| formula | symmetry | theory | remark | result |
|---|---|---|---|---|
| K4CdNp3O12 | Im-3m | r²SCAN | - | calculated band gap 1.72 eV |
| Ti2CoAs | P21/m | r²SCAN | - | maximum sphere-projected spin moment 0.39 Bohr magnetons |
| Li2PbUCl8 | P-1 | r2SCAN+U | - | Li–Cl nearest-neighbor distance 2.34 Å; U–Cl nearest-neighbor distance 2.60 Å; Pb–Cl nearest-neighbor distance 2.83 Å |
| Rh4PdZn5 | P4/mmm | r²SCAN | - | Bader volume averaged over Rh sites 16.2 Å3; Bader volume averaged over Pd sites 16.5 Å3; Bader volume averaged over Zn sites 10.6 Å3 |
| Zr4RuRh3 | P4/mmm | r²SCAN | - | unscreened Drude plasma frequency ħω_p 5.68 eV; lowest plasmon energy ħω_pl 11.42 eV; localized surface plasmon resonance quality factor −ε1/ε2 at 633 nm 0.10; opaque-surface solar absorptance α_sol 41 %; T_vis of a 10 nm film 38 %; width of the hyperbolic region 0.00 eV |
| Y2ZrS5 | Cmcm | r2SCAN+rVV10 | - | calculated hydrostatic deformation potential of the lowest direct gap (dE/d ln V) 2.50 eV; B 59.9 GPa |
| Na2PbMgF6 | R3 | r²SCAN | - | r²SCAN bandgap excluding SOC 5.23 eV |
| La3Pt4Si4 | Immm | r²SCAN | - | intensity reflection coefficient at 450 nm 36 %; intensity reflection coefficient at 550 nm 38 %; intensity reflection coefficient at 633 nm 47 %; intensity reflection coefficient at 650 nm 48 % |
| Mg7Ag2Zn2 | Imm2 | r²SCAN | - | elastic modulus c44 0.3 GPa; elastic modulus c55 10.6 GPa; elastic modulus c66 31.0 GPa |
| Ir2SnSb | Pmc21 | r²SCAN | - | unscreened Drude plasma frequency ħω_p 3.70 eV; minimum principal-axis bare plasma energy ħω_p,min 2.96 eV; lowest plasmon energy ħω_pl 19.45 eV; opaque-surface solar absorptance α_sol 47 %; T_vis of a 10 nm film 26 %; width of the hyperbolic region 0.00 eV |
| cesium hexaiodotellurate | Fm-3m | r2SCAN+rVV10 | - | number of 5p electrons per cesium atom in filled states 6.0; cesium 5p band centre (filled states only, valence band top at zero) -7.39 eV; number of 5s electrons per tellurium atom in filled states 2.0; tellurium 5s band centre (filled states only, valence band top at zero) -11.28 eV; number of 5p electrons per tellurium atom in filled states 3.2; number of 5p electrons per iodine atom in filled states 5.4 |
| Y2TiSi2 | P4/mbm | r²SCAN | - | atomic volume 21.3 Å^3/atom |
| Mg14NiMnO16 | Pmmm | r2SCAN+U shifted to the HSE06 gap | - | index of refraction for a-polarized light (589 nm) 1.76; b-axis refractive index at 589 nm 1.79; nc(589 nm) 1.74 |
| SrY5Bi6 | C2/m | r2SCAN+rVV10 | - | Drude plasma energy ħΩ_p 2.74 eV; Fermi-surface rms average of vF 6.67 ×10⁵ m/s; ρλ 45.6 ×10⁻¹⁶ Ω m²; minimum plasma frequency 2.71 eV; largest principal plasma frequency 2.76 eV; resistivity–mean free path product along the best axis 45.2 ×10⁻¹⁶ Ω m² |
| In9GaSn2 | Pmmm | r²SCAN | metallic, and in good metals electrons carry most of the heat | bulk modulus divided by modulus of rigidity 7.63; longitudinal wave speed cL 2.68 km/s; shear-wave speed cs 0.90 km/s; average speed of sound 1.02 km/s; characteristic Debye temperature Θ 103 K; κL,min 0.28 W/m·K |
| FeAlSi | I4mm | r²SCAN | - | average Bader charge of Fe -1.08 e; average Bader charge of Al 1.97 e; average Bader charge of Si -0.89 e |